Computed values

formula	symmetry	system	method	calculated bandgap energy [eV]
Ag3CuAl3	No. 107	(1 1 0) slab, 8.4 Å film	HISS	0.00
ordered Mg0.2Cd0.8O	-	(001)-oriented film, about 9 Å thick, with Zn for the outermost Cd	HSE	1.96